Relaxed structures from a DFT study of Al on Zn's site at the threading screw (c-type) dislocation in ZnO (P63mc)

They can include metastable forms and reference structures, such as a clean host or a free molecule. Learned potentials proposed many of the starting structures, and made any amorphous part.

Carriers that the clean core traps (336 O and 336 Zn atoms, charge +1, net moment 1 μB), relaxed in r2SCAN:
672
Lattice="17.7143 -19.567 2.6031 20.9673 19.567 -2.603 0 0 10.4225" pbc="T T T"
O 27.647 12.124 -1.488
O 18.046 12.106 -1.397
O 16.452 14.874 -1.386
O 21.231 12.128 -1.265
O 24.444 12.13 -1.296
O 19.614 14.962 -1.158
Zn 14.755 10.24 -1.064
O 22.835 14.953 -1.101
Zn 16.396 7.48 -0.855
Zn 27.697 10.242 -0.911
Zn 16.377 12.985 -0.854
Zn 26.089 7.434 -0.776
Zn 18.005 10.237 -0.792
O 21.213 17.766 -0.835
Zn 19.613 7.438 -0.669
Zn 21.228 10.246 -0.677
Zn 24.465 10.246 -0.716
Zn 26.086 13.043 -0.702
Zn 17.994 4.652 -0.579
Zn 22.854 7.442 -0.642
Zn 22.843 13.045 -0.595
Zn 19.605 13.055 -0.647
Zn 24.495 4.639 -0.533
Zn 21.238 4.653 -0.479
Zn 17.963 15.847 -0.546
Zn 21.216 15.838 -0.403
Zn 19.631 1.879 -0.233
Zn 22.878 1.873 -0.223
O 5.12 4.65 -0.109
O 32.281 1.886 0.012
Zn 24.447 -0.893 0.131
Zn 1.861 0.903 0.096
Zn 5.105 0.893 0.098
Zn 37.284 0.897 0.138
O 8.3 4.771 0.091
Zn 14.604 -0.888 0.194
Zn 8.306 0.848 0.2
O 9.767 2.127 0.182
O 34.024 4.655 0.229
Zn 27.648 -0.847 0.258
Zn 33.941 0.891 0.253
O 9.989 7.456 0.423
Zn 16.35 -3.662 0.523
Zn 6.719 3.667 0.505
O 11.456 -4.641 0.625
Zn 26.055 -3.665 0.557
O 11.643 4.644 0.611
O 11.596 10.257 0.569
O 30.977 -4.646 0.697
O 30.803 4.649 0.711
Zn 30.873 -1.548 0.827
Zn 11.536 1.545 0.763
O 13.213 7.464 0.79
Zn 27.605 -6.575 0.949
Zn 13.132 -3.588 0.865
Zn 32.477 3.589 0.939
Zn 9.823 3.925 0.935
Zn 8.277 6.578 0.86
O 29.24 7.449 0.921
O 14.81 10.274 0.917
Zn 29.156 -3.926 1.01
O 8.278 -4.612 1.097
O 13.438 1.995 1.092
O 14.833 4.694 1.142
O 16.426 7.468 1.124
O 27.629 10.246 1.067
O 16.398 13.109 1.121
Zn 11.565 -6.498 1.248
O 32.772 -1.996 1.16
O 9.954 -1.717 1.211
O 27.626 4.617 1.174
Zn 11.537 6.527 1.223
O 26.028 7.439 1.201
O 18.019 10.282 1.186
Zn 30.867 -6.523 1.328
O 29.295 1.724 1.283
O 19.613 7.438 1.31
O 22.826 7.443 1.338
O 21.219 10.271 1.302
O 24.427 10.272 1.263
O 19.612 13.106 1.332
O 26.035 13.092 1.279
Zn 9.949 -9.321 1.385
O 5.095 -4.614 1.406
O 17.995 4.608 1.402
O 24.441 4.616 1.45
Zn 30.918 6.498 1.355
Zn 13.139 9.337 1.388
O 22.821 13.089 1.383
O 17.986 15.926 1.432
Zn 9.971 -3.696 1.518
O 21.216 4.616 1.502
Zn 29.301 9.315 1.541
Zn 8.346 -6.513 1.618
O 6.705 -1.81 1.585
O 26.051 1.813 1.635
Zn 29.318 3.702 1.596
Zn 14.735 12.137 1.551
O 21.207 15.897 1.575
Zn 32.482 -3.831 1.741
O 3.488 -1.808 1.742
O 35.687 -1.766 1.72
O 16.352 1.769 1.668
O 19.593 1.804 1.749
Zn 13.147 3.833 1.663
Zn 27.693 6.513 1.713
Zn 14.756 6.586 1.657
Zn 16.367 9.348 1.705
O 22.834 1.808 1.76
Zn 26.061 9.31 1.804
Zn 17.97 12.143 1.834
Zn 27.661 12.083 1.752
Zn 16.309 14.961 1.809
Zn 17.975 6.518 1.904
Zn 19.595 9.323 1.89
Zn 22.832 9.324 1.928
Zn 24.446 12.123 1.935
Zn 6.752 -3.743 2.008
Zn 16.338 3.723 1.999
Zn 21.216 6.524 2.009
Zn 24.455 6.522 1.955
Zn 21.204 12.127 1.964
O 17.928 -0.993 2.087
O 21.205 -0.981 2.078
O 24.47 -0.985 2.119
O 1.86 0.983 2.079
O 5.128 0.985 2.087
O 37.267 0.997 2.122
Zn 26.092 3.744 2.066
Zn 19.563 14.933 2.076
Zn 22.82 14.914 2.128
Zn 3.498 -3.734 2.173
O 14.565 -1.046 2.226
O 8.354 1.011 2.2
Zn 19.588 3.733 2.179
Zn 22.838 3.734 2.195
O 27.694 -1.007 2.258
Zn 8.252 -0.926 2.287
Zn 11.053 -0.645 2.268
Zn 30.395 0.649 2.332
Zn 27.594 0.93 2.347
Zn 14.636 0.96 2.294
O 33.905 1.048 2.285
O 19.577 -14.916 2.437
O 19.579 -3.753 2.366
O 22.834 -3.752 2.389
Zn 5.113 -0.957 2.444
Zn 33.974 -0.958 2.356
Zn 21.18 17.697 2.386
O 16.309 -14.919 2.529
O 16.324 -3.752 2.502
O 26.086 -3.752 2.548
Zn 1.873 -0.948 2.49
Zn 37.306 -0.943 2.493
Zn 17.965 0.947 2.457
Zn 21.212 0.949 2.489
Zn 24.453 0.957 2.477
O 6.749 3.755 2.495
O 17.956 -12.133 2.629
O 21.205 -12.122 2.6
O 19.584 -9.327 2.637
O 17.966 -6.529 2.609
O 21.205 -6.529 2.555
O 24.422 -12.083 2.723
O 22.818 -9.309 2.672
O 24.455 -6.534 2.658
O 11.539 1.117 2.699
O 14.714 -12.116 2.818
O 16.35 -9.339 2.755
O 14.725 -6.57 2.818
Zn 19.572 -1.83 2.799
Zn 22.827 -1.828 2.822
O 30.872 -1.115 2.759
Zn 3.49 1.828 2.805
O 8.347 6.565 2.836
O 26.071 -9.336 2.864
O 27.678 -6.56 2.926
O 13.08 -3.792 2.854
Zn 16.299 -1.808 2.856
Zn 6.711 1.826 2.917
Zn 35.642 1.808 2.905
O 9.948 3.847 2.886
O 32.426 3.793 2.929
Zn 17.961 -15.883 3.011
Zn 21.198 -15.888 2.993
O 13.101 -9.318 3.019
O 29.281 -3.845 2.96
Zn 26.048 -1.823 2.965
O 9.989 9.317 3.021
O 11.468 -12.113 3.129
Zn 17.977 -4.624 3.121
Zn 21.201 -4.625 3.063
Zn 5.095 4.632 3.112
Zn 14.728 -15.902 3.182
Zn 19.589 -13.086 3.181
Zn 22.805 -13.085 3.231
Zn 19.596 -7.446 3.227
O 11.491 -6.506 3.228
Zn 24.427 -4.627 3.152
Zn 9.815 1.92 3.228
O 11.599 6.494 3.205
Zn 16.363 -13.09 3.286
Zn 17.99 -10.278 3.299
Zn 21.2 -10.264 3.264
Zn 16.394 -7.462 3.35
Zn 22.807 -7.43 3.257
O 30.926 -6.493 3.311
Zn 14.778 -4.673 3.32
Zn 29.149 -1.916 3.292
O 30.847 6.51 3.336
Zn 24.397 -10.234 3.388
O 9.882 -9.31 3.363
Zn 26.008 -7.46 3.448
Zn 13.197 -1.932 3.415
Zn 8.249 4.682 3.397
Zn 34.127 4.669 3.394
O 13.206 9.292 3.367
Zn 13.142 -13.074 3.537
Zn 14.768 -10.261 3.487
Zn 27.579 -4.674 3.47
O 9.769 -3.834 3.489
Zn 32.543 1.931 3.482
O 29.245 9.317 3.521
O 14.816 12.109 3.528
Zn 27.64 -10.241 3.646
Zn 13.167 -7.452 3.648
O 8.249 -6.546 3.598
O 13.14 3.586 3.631
O 29.124 3.836 3.567
O 14.789 6.457 3.632
Zn 9.923 7.448 3.641
O 32.469 -3.583 3.708
O 27.607 6.551 3.694
O 16.41 9.286 3.682
O 27.629 12.112 3.731
Zn 11.552 -10.263 3.797
Zn 29.246 -7.433 3.757
Zn 11.547 -4.625 3.823
O 26.021 9.325 3.782
Zn 11.539 10.258 3.803
O 18.021 12.116 3.81
O 16.43 14.947 3.782
Zn 30.804 -4.636 3.949
Zn 11.474 4.643 3.865
Zn 30.9 4.625 3.911
O 18.002 6.463 3.882
O 24.424 6.478 3.937
O 19.62 9.291 3.868
O 22.827 9.304 3.907
O 21.225 12.127 3.945
O 24.436 12.145 3.914
Zn 9.948 -7.455 4.014
O 6.676 -3.647 3.998
O 11.349 -1.367 3.983
O 16.373 3.644 3.977
O 21.217 6.48 3.987
Zn 13.123 7.441 4.037
O 30.699 1.354 4.055
O 26.03 3.648 4.056
Zn 29.304 7.45 4.136
Zn 14.751 10.244 4.149
O 19.612 14.95 4.059
O 22.837 14.957 4.109
O 3.459 -3.672 4.153
O 19.594 3.674 4.157
O 22.814 3.672 4.174
O 8.181 -0.795 4.267
O 14.613 0.84 4.294
O 27.531 0.794 4.328
Zn 14.691 4.611 4.336
Zn 27.684 10.232 4.309
Zn 16.361 13.052 4.321
Zn 8.269 -4.763 4.376
Zn 9.558 -2.143 4.359
Zn 32.11 -1.729 4.426
O 5.054 -0.877 4.423
O 33.942 -0.834 4.356
O 17.939 0.889 4.434
Zn 12.779 1.732 4.352
Zn 28.907 2.141 4.426
Zn 16.352 7.433 4.352
Zn 26.042 7.48 4.443
Zn 17.979 10.24 4.408
O 21.221 17.761 4.368
O 1.839 -0.889 4.469
O 37.269 -0.883 4.47
O 21.191 0.891 4.468
O 24.406 0.876 4.457
Zn 27.62 4.76 4.453
Zn 19.586 7.438 4.537
Zn 21.212 10.245 4.533
Zn 24.444 10.265 4.497
Zn 26.078 13.055 4.51
Zn 5.096 -4.653 4.632
Zn 17.943 4.639 4.635
Zn 22.828 7.45 4.571
Zn 19.593 13.042 4.562
Zn 22.832 13.051 4.616
Zn 21.201 4.655 4.731
Zn 24.442 4.653 4.677
Zn 17.962 15.824 4.674
O 16.352 -1.873 4.844
O 19.602 -1.874 4.781
O 22.867 -1.877 4.804
O 3.518 1.874 4.787
Zn 16.248 1.855 4.799
Zn 21.215 15.835 4.803
Zn 6.669 -1.872 4.906
Zn 35.582 -1.849 4.851
O 6.816 1.862 4.902
O 35.686 1.881 4.895
O 17.955 -15.809 4.991
O 21.21 -15.816 4.974
O 21.227 -4.648 5.044
Zn 3.459 -1.878 4.979
O 26.165 -1.865 4.95
Zn 19.559 1.875 4.97
Zn 22.805 1.877 4.997
Zn 26.014 1.871 4.958
O 17.97 -4.647 5.101
O 24.497 -4.647 5.136
O 5.151 4.642 5.095
O 14.7 -15.813 5.161
O 19.595 -13.036 5.16
O 22.834 -13.03 5.212
O 21.219 -10.236 5.243
O 19.6 -7.442 5.206
O 22.848 -7.431 5.237
O 29.493 -1.885 5.222
O 10.146 1.881 5.157
O 16.344 -13.036 5.265
O 17.985 -10.257 5.278
O 16.383 -7.481 5.327
O 14.792 -4.767 5.3
Zn 17.986 -0.889 5.309
Zn 21.23 -0.901 5.306
Zn 24.489 -0.896 5.349
Zn 1.885 0.902 5.307
Zn 5.145 0.894 5.315
Zn 37.325 0.896 5.343
Zn 17.95 -17.733 5.421
O 24.453 -10.225 5.365
O 26.092 -7.45 5.425
O 27.749 -4.655 5.44
O 13.326 -2.123 5.392
Zn 14.785 -0.844 5.409
Zn 8.489 0.888 5.404
O 8.408 4.649 5.367
O 34.133 4.78 5.375
O 13.108 -12.997 5.512
O 14.732 -10.229 5.465
Zn 27.833 -0.89 5.464
Zn 34.123 0.851 5.471
O 32.666 2.136 5.46
O 13.102 -7.451 5.632
Zn 19.606 -3.676 5.6
Zn 22.844 -3.682 5.618
O 10.003 7.444 5.621
Zn 19.588 -14.94 5.668
O 29.337 -7.458 5.737
Zn 16.372 -3.663 5.714
Zn 6.74 3.662 5.735
Zn 16.359 -14.944 5.767
Zn 21.202 -12.117 5.832
O 11.494 -10.25 5.778
Zn 17.999 -6.48 5.835
Zn 21.214 -6.478 5.789
O 11.449 -4.637 5.822
Zn 26.078 -3.663 5.79
O 11.633 4.642 5.837
O 11.598 10.246 5.783
Zn 17.991 -12.137 5.862
Zn 19.601 -9.3 5.869
Zn 22.81 -9.284 5.91
Zn 24.443 -6.474 5.894
O 30.969 -4.651 5.922
O 30.794 4.653 5.909
Zn 14.781 -12.112 6.037
Zn 24.396 -12.096 5.97
Zn 16.403 -9.332 5.989
O 9.877 -7.453 5.998
Zn 11.555 -1.542 5.971
Zn 30.9 1.551 6.04
O 13.202 7.44 6.013
Zn 26.037 -9.305 6.096
Zn 14.815 -6.575 6.068
Zn 27.663 -6.494 6.145
Zn 13.269 -3.921 6.144
Zn 9.957 3.587 6.077
Zn 8.331 6.494 6.055
O 29.231 7.478 6.119
O 14.81 10.248 6.127
Zn 13.165 -9.323 6.248
Zn 29.296 -3.589 6.15
Zn 32.615 3.93 6.222
O 9.654 -1.988 6.304
O 14.811 4.611 6.309
O 16.411 7.435 6.329
O 27.644 10.289 6.288
O 16.449 13.015 6.301
Zn 11.559 -12.126 6.371
Zn 11.554 -6.521 6.431
O 8.257 -4.686 6.352
O 13.136 1.718 6.423
O 29 1.999 6.372
O 27.606 4.7 6.429
O 26.018 7.476 6.421
O 18.03 10.236 6.386
O 32.475 -1.723 6.494
Zn 11.523 6.498 6.459
Zn 30.904 6.53 6.541
O 19.62 7.425 6.517
O 21.228 10.264 6.513
O 24.43 10.286 6.476
O 19.63 13.088 6.543
O 26.053 13.109 6.489
Zn 9.952 -9.327 6.593
Zn 30.855 -6.5 6.566
O 5.094 -4.601 6.612
O 17.996 4.612 6.618
O 22.83 7.441 6.55
Zn 13.139 9.316 6.596
O 22.836 13.092 6.595
Zn 13.118 3.697 6.729
O 21.225 4.612 6.712
O 24.445 4.611 6.657
Zn 14.753 12.113 6.743
O 18.026 15.919 6.664
Zn 32.453 -3.701 6.807
O 35.72 -1.812 6.847
O 16.385 1.811 6.796
Zn 14.743 6.511 6.83
Zn 29.308 9.34 6.754
O 21.241 15.896 6.782
Zn 8.335 -6.58 6.866
Zn 9.943 -3.827 6.873
O 6.737 -1.764 6.879
O 26.085 1.77 6.931
Zn 16.366 9.316 6.905
O 3.496 -1.801 6.96
O 19.603 1.808 6.953
O 22.846 1.803 6.978
Zn 29.289 3.835 6.952
Zn 27.683 6.588 6.961
Zn 26.071 9.35 7.023
Zn 18.012 12.081 7.047
Zn 17.975 6.521 7.113
Zn 19.612 9.305 7.102
Zn 22.844 9.323 7.139
Zn 24.468 12.138 7.147
Zn 16.438 14.805 7.061
Zn 6.751 -3.719 7.21
Zn 16.338 3.743 7.22
Zn 21.223 6.518 7.221
Zn 24.46 6.519 7.168
Zn 21.227 12.119 7.178
O 17.964 -0.983 7.297
O 21.232 -0.981 7.289
O 24.506 -0.996 7.332
O 1.883 0.983 7.29
O 5.16 0.997 7.299
O 37.3 0.987 7.332
Zn 26.096 3.724 7.268
Zn 19.614 14.913 7.284
Zn 22.855 14.916 7.34
O 17.968 -17.687 7.404
Zn 3.499 -3.729 7.39
O 14.737 -1.009 7.411
O 8.525 1.05 7.438
Zn 19.594 3.735 7.385
Zn 22.846 3.73 7.411
Zn 8.452 -0.956 7.505
O 27.868 -1.047 7.495
Zn 31.376 -0.647 7.544
Zn 12.033 0.649 7.477
Zn 14.837 0.929 7.497
O 34.077 1.01 7.47
O 19.599 -14.917 7.649
O 22.852 -3.758 7.598
O 19.599 -3.749 7.581
Zn 34.178 -0.927 7.559
Zn 27.799 0.96 7.566
Zn 21.252 17.691 7.605
O 16.34 -14.912 7.748
O 16.343 -3.751 7.705
Zn 37.318 -0.954 7.689
Zn 1.876 -0.947 7.701
Zn 5.124 -0.943 7.668
Zn 21.219 0.95 7.7
Zn 24.467 0.944 7.703
Zn 17.978 0.958 7.654
O 6.764 3.754 7.715
O 17.976 -12.129 7.841
O 21.224 -12.128 7.812
O 19.597 -9.329 7.849
O 17.979 -6.53 7.816
O 21.218 -6.534 7.767
O 26.105 -3.754 7.769
O 24.464 -12.127 7.945
O 22.837 -9.324 7.887
O 24.464 -6.533 7.872
O 11.552 -1.113 7.908
O 14.755 -12.07 8.016
O 16.369 -9.323 7.966
O 14.747 -6.558 8.045
Zn 19.602 -1.826 8.015
Zn 22.856 -1.833 8.028
O 30.898 1.115 7.973
Zn 3.515 1.832 8.012
O 8.361 6.568 8.031
O 26.078 -9.343 8.072
O 27.697 -6.571 8.12
O 13.143 -3.843 8.096
O 29.346 -3.793 8.14
Zn 16.38 -1.823 8.127
Zn 26.13 -1.807 8.115
Zn 6.79 1.809 8.067
O 10.01 3.793 8.066
Zn 17.983 -15.884 8.224
Zn 21.22 -15.888 8.203
O 13.107 -9.306 8.229
Zn 35.722 1.826 8.177
O 32.489 3.848 8.173
O 9.982 9.313 8.233
Zn 17.998 -4.626 8.322
Zn 21.22 -4.629 8.275
Zn 5.11 4.622 8.334
Zn 14.748 -15.899 8.373
Zn 19.605 -13.087 8.394
Zn 22.822 -13.094 8.446
O 11.482 -12.097 8.354
Zn 19.607 -7.448 8.438
O 11.491 -6.487 8.414
Zn 24.447 -4.624 8.374
Zn 13.276 -1.916 8.438
O 11.598 6.505 8.441
Zn 16.378 -13.082 8.492
Zn 18.002 -10.276 8.514
Zn 21.212 -10.269 8.476
Zn 22.821 -7.44 8.468
O 30.926 -6.511 8.547
Zn 32.62 1.919 8.505
Zn 8.311 4.671 8.533
O 30.845 6.499 8.523
Zn 24.419 -10.266 8.592
O 9.886 -9.281 8.574
Zn 16.416 -7.457 8.577
Zn 26.025 -7.46 8.644
Zn 14.842 -4.677 8.607
Zn 27.645 -4.67 8.604
Zn 9.89 1.933 8.628
O 13.206 9.305 8.576
Zn 14.785 -10.227 8.703
Zn 29.229 -1.931 8.692
O 13.319 3.833 8.7
Zn 34.191 4.679 8.682
O 29.25 9.301 8.733
O 14.827 12.102 8.726
Zn 13.197 -12.987 8.766
Zn 13.169 -7.438 8.85
O 8.302 -6.451 8.841
O 32.648 -3.836 8.778
O 9.95 -3.581 8.841
O 14.84 6.544 8.812
Zn 27.642 -10.259 8.854
O 29.301 3.587 8.919
O 27.659 6.463 8.935
Zn 9.92 7.446 8.862
O 16.43 9.317 8.886
Zn 11.554 -10.238 9.011
Zn 29.246 -7.445 8.977
Zn 11.541 4.624 9.036
O 26.044 9.296 9
Zn 11.534 10.248 9.012
Zn 11.616 -4.637 9.075
Zn 30.873 -4.625 9.121
O 18.023 6.474 9.095
O 24.447 6.467 9.146
O 19.637 9.288 9.081
O 22.839 9.299 9.118
Zn 9.968 -7.432 9.247
O 6.717 -3.64 9.188
O 11.739 1.362 9.197
O 16.413 3.647 9.21
O 26.071 3.645 9.246
Zn 30.966 4.642 9.161
O 21.238 6.477 9.199
Zn 13.14 7.451 9.229
O 31.075 -1.355 9.265
O 3.494 -3.67 9.368
O 19.631 3.673 9.365
O 22.852 3.672 9.389
Zn 29.321 7.439 9.367
Zn 8.398 -4.606 9.547
O 8.475 -0.835 9.506
O 34.242 -0.794 9.539
O 14.909 0.795 9.477
Zn 6.738 -7.424 9.561
Zn 32.867 -2.141 9.637
Zn 10.305 -1.729 9.566
O 5.15 -0.885 9.646
O 27.828 0.837 9.566
O 18.035 0.879 9.634
Zn 29.657 1.733 9.637
Zn 13.53 2.142 9.571
Zn 27.747 4.611 9.623
Zn 14.819 4.761 9.588
O 1.899 -0.889 9.68
O 37.366 -0.875 9.669
O 21.251 0.891 9.679
O 24.503 0.885 9.68
Zn 5.147 -4.634 9.845
Zn 6.842 -1.852 10.011
O 19.572 -1.872 9.997
O 22.837 -1.878 10.011
O 3.489 1.877 9.994
O 16.275 -1.86 10.112
O 26.086 -1.878 10.104
O 6.739 1.878 10.057
Zn 16.42 1.873 10.118
Zn 26.189 1.853 10.062
O 17.967 -15.812 10.205
O 21.221 -15.811 10.182
Zn 3.531 -1.871 10.181
Zn 35.758 -1.871 10.169
O 35.608 1.866 10.162
O 17.939 -4.64 10.305
O 21.205 -4.648 10.255
O 14.717 -15.811 10.364
O 19.591 -13.031 10.372
O 22.831 -13.04 10.424
O 19.58 -7.437 10.418
O 22.828 -7.436 10.446
O 24.464 -4.653 10.354
O 12.949 -1.881 10.367
O 16.345 -13.027 10.474
O 17.968 -10.239 10.492
O 21.207 -10.237 10.454
Zn 17.945 -0.892 10.526
Zn 21.205 -0.9 10.517
Zn 17.976 -17.736 10.637
O 24.436 -10.242 10.568
O 26.048 -7.493 10.623
O 16.34 -7.437 10.553
O 27.637 -4.775 10.585
O 14.682 -4.648 10.577
O 13.125 -13.001 10.742
O 14.727 -10.22 10.681
O 29.106 -2.132 10.67
O 13.085 -7.443 10.829
Zn 19.584 -3.678 10.809
Zn 22.821 -3.68 10.831
Zn 19.599 -14.936 10.879
Zn 16.375 -14.934 10.968
Zn 21.203 -12.119 11.043
O 11.491 -10.247 10.989
O 29.32 -7.461 10.961
Zn 21.2 -6.479 10.999
Zn 17.99 -12.123 11.072
Zn 19.594 -9.296 11.081
Zn 22.804 -9.29 11.116
Zn 17.983 -6.471 11.054
Zn 24.425 -6.483 11.098
Zn 24.403 -12.115 11.167
Zn 16.388 -9.298 11.202
O 9.887 -7.443 11.223
Zn 14.794 -12.097 11.264
Zn 26.016 -9.337 11.307
Zn 14.758 -6.493 11.265
Zn 13.16 -9.306 11.462
Zn 11.556 -12.125 11.571
O 17.937 -17.688 12.619
